With HSE06, we obtain for Ni4ZnAl (C2/m) (remark: doubtful: it includes the strain energy of another functional's geometry) a formation energy of -0.24 eV/atom.

With MS0, we obtain for Pb3Sn2S2Se3 (R3m) (remark: doubtful: it includes the strain energy of another functional's geometry) a formation energy of -0.43 eV/atom.

Calculations on KLi2SbSe4 (I-42m, tetragonal) with HSE06 yield a formation energy of -0.92 eV/atom.

Calculations on ZrP2O6F2 (P-3m1, trigonal) with r²SCAN-L (remark: doubtful: it includes the strain energy of another functional's geometry) yield a formation energy of -2.78 eV/atom.